First-principles data

fcc Tm / DFT (r2SCAN) / shear modulus 21.5 GPa / Young's modulus 55.0 GPa / Poisson ratio 0.28 / density 9.33 g/cm³ / hydrostatic bulk modulus 41.0 GPa / universal anisotropy index 0.88; vs experiment: Tm (P63/mmc): Poisson's ratio 0.213 (298 K), bulk modulus 45.1 GPa (polycrystal, 300 K); Tm (hcp, P63/mmc): shear modulus 29.1 GPa, Young's modulus 73.9 GPa, density 9321 kg/m³ (297 K)